1. rhombohedral Al2 C3 Hf1 Ti4 [R3m], hafnium-site niobium (Nb(Hf)), 1 in 4: r2SCAN meta-GGA energy of substitution 0.02 eV
2. GdY2Zn6Al6 [Fmmm]: HSE06 hybrid DFT mean atomic volume 18.6 Å^3/atom